Task: estimate the RPBE//r2SCAN+rVV10 result for the reaction Si2H6(g) + Cl* → SiH3* + SiH3Cl(g) (exchange with a surface group; the two bonds swap partners) at a surface Si atom on Cl-terminated Si(110) (1.25 nm² supercell) (remark: not checked against measurements; includes the strain of a crowded layer).
Answer: ΔE_ads before reaction (negative if bound) 0.17 eV and E_rxn (separated products vs. separated reactants) 0.00 eV